Calculated properties

Crystal; Symmetry; Case; Method; Result
InCu; R-3m; -; PBEsol; electronic density of states near the Fermi level (within about 0.2 eV) 0.409 states/eV per atom
Co2HfGa2; I4/mmm; on the lattice of Co2HfSi2; PBE; electronic density of states near the Fermi level (within about 0.2 eV) 0.554 states/eV per atom
SnCoFeMn; F-43m; -; PBEsol; "electronic density of states near the Fermi level (within about 0.2 eV) 0.803 states/eV per atom; average vF 1.590 10⁵ m/s; degree of spin polarisation around EF 70.41 %; max. atomic spin moment ms 2.827 μ_B"
In2Cu3Ni3; R-3m; -; revPBE; electronic density of states near the Fermi level (within about 0.2 eV) 0.539 states/eV per atom